First-principles data

Compound & System & Functional & Remark & Segregation energy ΔE$_{seg}$ from a bulk Cu substitutional site (negative if bound) [eV] \\
\hline
Al at the Σ13 symmetric tilt grain boundary of fcc Cu with boundary plane (510) and tilt axis [001] & Cu substitutional site, 2.2 Å off the boundary plane, 1 solute/0.98 nm² & DFT-r2SCAN & this method missed its lab check & -0.01 \\